Computed values

At the r2SCAN+rVV10 level, LiBaYBr6 (P-31c, #163) shows an electron mass m* in the basal (ab) plane of 3.0 m₀ and an electron mass parallel to the c-axis of 5.2 m₀.
According to r2SCAN+rVV10, Ag2AuNpCl8 (P-1, #2) has a me* along [01−1] of 3.8 m₀.
According to r2SCAN+rVV10, K3ScPu2S6 (C2/m) has a me* along b of 13 m₀.
According to r2SCAN+rVV10, C12H22Er2O23 (P1) has an electron mass 2° off the a-axis of 4.2 m₀, an effective mass mn* for electrons 27° away from [011] of 9.8 m₀ and an effective mass mn* for electrons 12° away from [01−1] of 25 m₀.
According to r2SCAN+U, Mn2PaNbO8 (P1, #1) has a conduction-band effective mass 23° off the ac-plane normal of 1.7 m₀, an electron mass 11° off the a-axis of 2.4 m₀ and an effective mass mn* for electrons 11° away from [1−11] of 8.7 m₀.
According to DFT-r2SCAN, Ca5Cu2Ir2O12 (P1, #1) has an electron effective mass at 3° from c* of 3.5 m₀ and an electron mass 3° off the a-axis of 5.2 m₀.
At the DFT-r2SCAN level, K3PmSm2O6 (C2/m, #12) shows an electron mass 13° off the a-axis of 0.70 m₀ and an electron effective mass perpendicular to that direction of 0.69 m₀.
According to r2SCAN+rVV10, CeAcN2I (P21/m) has an electron effective mass along [100] of 7.8 m₀, a me* along b of 11 m₀ and a conduction-band effective mass normal to the (001) plane of 12 m₀.
At the DFT-r2SCAN level, Al(H2PO2)3 (C2/c, #15) shows an electron mass 4° off the a-axis of 0.89 m₀, a me* along b of 0.99 m₀ and an electron effective mass at 4° from c* of 1.1 m₀.
According to DFT-r2SCAN, BaSr(SO4)2 (P-3m1, #164) has an electron mass m* in the basal (ab) plane of 0.68 m₀ and an electron mass parallel to the c-axis of 0.75 m₀.
According to r2SCAN+rVV10, CuSH (P21, #4) has an effective mass mn* for electrons 19° away from [10−1] of 0.33 m₀, a me* along b of 0.46 m₀ and an effective mass mn* for electrons 4° away from [101] of 0.72 m₀.
According to r2SCAN+rVV10, Rb2NaScBr6 (I4/m, #87) has an electron mass m* in the basal (ab) plane of 6.4 m₀ and an electron mass parallel to the c-axis of 3.2 m₀.
According to r2SCAN+rVV10, Nd(HSeO3)(SeO3)·2H2O (P212121, #19) has a me* along b of 3.5 m₀, an electron effective mass along [100] of 3.9 m₀ and an electron mass parallel to the c-axis of 4.9 m₀.
At the r2SCAN+U+rVV10 level, LiTiCl4 (P2/m, #10) shows an electron mass 2° off the a-axis of 6.1 m₀ and an electron effective mass at 2° from c* of 28 m₀.
According to r2SCAN+U, FeTi(PO4)2 (P21/m, #11) has an electron effective mass along [100] of 5.9 m₀ and a me* along b of 10 m₀.
According to r2SCAN+U, CuCoPdO4 (Imma, #74) has an electron effective mass along [100] of 0.70 m₀, a me* along b of 1.1 m₀ and an electron mass parallel to the c-axis of 1.1 m₀.
At the r2SCAN+rVV10 level, C16H13NO5S2Se (P21, #4) shows an electron effective mass along [100] of 3.5 m₀ and a me* along b of 21 m₀.
At the r2SCAN+rVV10 level, Na2SrPaS4 (I-4m2, #119) shows an electron mass m* in the basal (ab) plane of 0.60 m₀ and an electron mass parallel to the c-axis of 2.9 m₀.
According to r2SCAN+U+rVV10, MoN2F5 (Immm) has an electron effective mass along [100] of 2.4 m₀, an electron mass parallel to the c-axis of 9.3 m₀ and a me* along b of 13 m₀.
According to DFT-r2SCAN, CaCdF4 (P4/mmm) has an electron mass m* in the basal (ab) plane of 0.51 m₀ and an electron mass parallel to the c-axis of 0.56 m₀.
At the DFT-r2SCAN level, Hf2ON2 (P1) shows an effective mass mn* for electrons 10° away from [011] of 0.59 m₀, a CB effective mass me* at 22° from the a* direction of 0.73 m₀ and an effective mass mn* for electrons 22° away from [01−1] of 0.79 m₀.
At the r2SCAN+rVV10 level, ScInGeBr6 (P312, #149) shows an electron mass m* in the basal (ab) plane of 10 m₀ and an electron mass parallel to the c-axis of 3.0 m₀.
At the DFT-r2SCAN level, SrZnNpO5 (C2/c, #15) shows an effective electron mass at 3° to the c direction of 1.9 m₀, a me* along b of 13 m₀ and a CB effective mass me* at 3° from the a* direction of 15 m₀.
According to DFT-r2SCAN, Sr8PtSi2O14 (C2, #5) has an electron mass parallel to the c-axis of 1.4 m₀ and a me* along b of 37 m₀.
At the DFT-r2SCAN level, BaTeF6 (Fdd2) shows an electron effective mass along [100] of 4.0 m₀, a me* along b of 4.1 m₀ and an electron mass parallel to the c-axis of 7.5 m₀.
At the r2SCAN+rVV10 level, C20H30Li2N2O12 (P-1, #2) shows an effective mass mn* for electrons 7° away from [1−10] of 25 m₀.
At the DFT-r2SCAN level, Cs2TlCd2F7 (I4/mmm, #139) shows an electron mass m* in the basal (ab) plane of 0.62 m₀ and an electron mass parallel to the c-axis of 0.59 m₀.
According to r2SCAN+U, FeW(PO4)2 (P21/m) has a me* along b of 1.1 m₀ and an electron effective mass along [100] of 13 m₀.
At the DFT-r2SCAN level, BaTeS2O8 (C2/m) shows a me* along b of 0.60 m₀, a CB effective mass me* at 9° from the a* direction of 8.7 m₀ and an effective electron mass at 9° to the c direction of 30 m₀.
At the r2SCAN+rVV10 level, CsRuCl6 (R-3m, #166) shows an electron mass m* in the basal (ab) plane of 36 m₀.
According to DFT-r2SCAN, PbLa2F8 (C2/m, #12) has a me* along b of 7.9 m₀, an electron mass 3° off the a-axis of 15 m₀ and an electron effective mass at 3° from c* of 32 m₀.
According to DFT-r2SCAN, lanthanum zirconate (Cmc21, #36) has an electron effective mass along [100] of 0.64 m₀, a me* along b of 4.8 m₀ and an electron mass parallel to the c-axis of 5.9 m₀.